Crystal, Space group, Case, Method, Remark, Electronic DOS in a window of about ±0.4 eV centered on the Fermi energy [states/eV per atom]
HfNb2Mo, P4/mmm, "Cr substituting for Nb, 1 in 16", r²SCAN, -, 1.110
rock-salt InTe, -, "Sb_{In}, 6.25% Sb", HSE, "doubtful: the k-mesh, or the interpolation on it, may be too coarse", 0.402
Lu4Ru7Ge6, Im-3m, "neutral Lu vacancy, 34-atom cell", GGA-PBEsol, -, 0.802
Sn3Y10Te3, #189, "neutral Te_{i}, 32-atom cell", MN15-L, -, 0.755